Simulation summary

rev-vdW-DF2 gives the reaction Mo((CH3)3CN)2(N(CH3)2)2(g) + 3 CH3CH(CH3)OH(g) → Mo(s) + 3 CH3C(CH3)O(g) + 4 CH3NCH2(g) + 4 CH4(g) (remark: this method missed its lab check, putting depositions too far uphill) a ΔE_rxn (electronic) of 4.11 eV, a reaction Gibbs energy at 200 °C with all gaseous species at partial pressures of 1 bar of -1.96 eV, a reaction Gibbs energy at 300 °C with all gaseous species at partial pressures of 1 bar of -3.06 eV and a reaction Gibbs energy at 400 °C with all gaseous species at partial pressures of 1 bar of -4.16 eV.